{"formula": "Ag11Sr3", "sg": "Immm", "xc": "DFT (PBEsol)", "elastic shear modulus [GPa]": 21, "modulus of elasticity [GPa]": 58}
{"formula": "GaY2Te", "sg": "Cmcm", "xc": "DFT (r2SCAN)", "elastic shear modulus [GPa]": 42, "modulus of elasticity [GPa]": 105}
{"formula": "MgCaSrAs2", "sg": "Cmc2_1", "xc": "r2SCAN+rVV10", "elastic shear modulus [GPa]": 31, "modulus of elasticity [GPa]": 76}
{"formula": "PbMg2O4", "sg": "Pbam", "xc": "DFT (r2SCAN)", "elastic shear modulus [GPa]": 42, "modulus of elasticity [GPa]": 116}
{"formula": "Fe3NiN", "sg": "Pm-3m", "xc": "DFT (r2SCAN)", "elastic shear modulus [GPa]": 58, "modulus of elasticity [GPa]": 158}
{"formula": "ScTe5", "sg": "Cmcm", "xc": "r2SCAN+rVV10", "elastic shear modulus [GPa]": 12, "modulus of elasticity [GPa]": 31}
{"formula": "CdAg2SiTe2Se2", "sg": "C2", "xc": "r2SCAN+rVV10", "elastic shear modulus [GPa]": 14, "modulus of elasticity [GPa]": 37}
{"formula": "MgTi3Ni4", "sg": "R-3m", "xc": "DFT (r2SCAN)", "elastic shear modulus [GPa]": 58, "modulus of elasticity [GPa]": 153}
{"formula": "B1 LuS", "xc": "DFT (r2SCAN)", "elastic shear modulus [GPa]": 48.9, "modulus of elasticity [GPa]": 128}
{"formula": "Na2ZrS3", "sg": "C2/m", "xc": "DFT (r2SCAN)", "elastic shear modulus [GPa]": 32, "modulus of elasticity [GPa]": 78}
{"formula": "ZrCu2Sr2Se5", "sg": "C2/m", "xc": "DFT (r2SCAN)", "elastic shear modulus [GPa]": 27, "modulus of elasticity [GPa]": 70}
{"formula": "Ti3Hf2C4", "sg": "C2/m", "xc": "DFT (r2SCAN)", "elastic shear modulus [GPa]": 153, "modulus of elasticity [GPa]": 366}
{"formula": "Cu2ScTe3", "sg": "C2/m", "xc": "r2SCAN+rVV10", "elastic shear modulus [GPa]": 21, "modulus of elasticity [GPa]": 53}
{"formula": "In9Ru4Nd11", "sg": "Cmmm", "xc": "DFT (r2SCAN)", "elastic shear modulus [GPa]": 27, "modulus of elasticity [GPa]": 71}
{"formula": "CoGe2", "sg": "Cmce", "xc": "DFT (PBEsol)", "elastic shear modulus [GPa]": 76, "modulus of elasticity [GPa]": 194}
{"formula": "PbSrGeO5", "sg": "P-1", "xc": "DFT (r2SCAN)", "elastic shear modulus [GPa]": 37, "modulus of elasticity [GPa]": 97}
{"formula": "Mn13Ge2", "sg": "P-1", "xc": "DFT (r2SCAN)", "elastic shear modulus [GPa]": 43, "modulus of elasticity [GPa]": 110}
{"formula": "VSCl", "sg": "C2/m", "xc": "r2SCAN+U+rVV10", "elastic shear modulus [GPa]": 20, "modulus of elasticity [GPa]": 50}
{"formula": "ordered Mg0.5Cd0.25Zn0.25Se", "sg": "I-42m", "xc": "r2SCAN+rVV10", "elastic shear modulus [GPa]": 19, "modulus of elasticity [GPa]": 50}
{"formula": "In6Cu6Y", "sg": "Immm", "xc": "DFT (r2SCAN)", "elastic shear modulus [GPa]": 54, "modulus of elasticity [GPa]": 136}
{"formula": "Co2Fe15Dy2C", "sg": "C2/m", "xc": "DFT (r2SCAN)", "elastic shear modulus [GPa]": 75, "modulus of elasticity [GPa]": 191}
{"formula": "NdSiBO5", "sg": "P3_1", "xc": "DFT (r2SCAN)", "elastic shear modulus [GPa]": 82, "modulus of elasticity [GPa]": 211}
{"formula": "RhY2Si", "sg": "Amm2", "xc": "DFT (r2SCAN)", "elastic shear modulus [GPa]": 29, "modulus of elasticity [GPa]": 79}
{"formula": "CaMnSiO4", "sg": "Pnma", "xc": "r2SCAN+U", "elastic shear modulus [GPa]": 50, "modulus of elasticity [GPa]": 130}